Q: What does rev-vdW-DF2 give for a sheet of cadmium dichloride (two layers, parallel, Cl over Cl)?
A: The ionization potential is 8.12 eV.

Q: What does r2SCAN+rVV10 give for a sheet of MnBi2Te4 (two layers, turned 180°, Te over Te)?
A: The ionization potential is 4.86 eV.

Q: What does LDA give for a sheet of platinum(IV) selenide?
A: The ionization potential is 5.91 eV.

Q: What does optB88-vdW give for a sheet of BiSbSTe₂ (two layers, parallel, Te over Sb) (remark: doubtful)?
A: The ionization potential is 5.13 eV.

Task: estimate the PBE+D3(BJ) result for a sheet of stannic sulfide.
Answer: ionization potential 6.76 eV

Q: What does HSE06@PBE give for a sheet of Sb₂SeTe₂ (two layers, parallel, Se over Te) (remark: doubtful)?
A: The ionization potential is 4.48 eV.

Q: What does HSE06@PBE give for a sheet of InGaSeTe (two layers, parallel, Se over a hollow) (remark: doubtful)?
A: The ionization potential is 5.11 eV.

Q: What does PBEsol+D3(BJ) give for a sheet of Al2TeSe (two layers, turned 180°, Se over a hollow) (remark: doubtful)?
A: The ionization potential is 5.15 eV.

Q: What does r2SCAN give for a sheet of MoSTe (two layers, turned 180°, S over a hollow) (remark: doubtful)?
A: The ionization potential is 3.41 eV.

Q: What does r2SCAN+rVV10 give for a sheet of InGaSe2 (two layers, turned 180°, Se over In) (remark: doubtful)?
A: The ionization potential is 6.09 eV.

Task: estimate the LDA result for a sheet of MoSe2 (two layers, parallel, Se over Se).
Answer: ionization potential 5.55 eV

Q: What does r2SCAN+rVV10 give for a sheet of dibismuth tritelluride (two layers, turned 180°, Te over Te)?
A: The ionization potential is 5.47 eV.

Q: What does PBE give for a sheet of SnSb2Te4?
A: The ionization potential is 4.90 eV.

Task: estimate the HSE06@PBE result for a sheet of ordered In₀.₅Ga₀.₅S (two layers, parallel, S over S) (remark: doubtful).
Answer: ionization potential 6.33 eV

Task: estimate the PBE+D3+SOC result for a sheet of ordered GaSe₀.₅S₀.₅ (remark: doubtful).
Answer: ionization potential 5.87 eV

Task: estimate the HSEsol result for a sheet of diindium trisulfide (two layers, parallel, S over a deeper S).
Answer: ionization potential 7.34 eV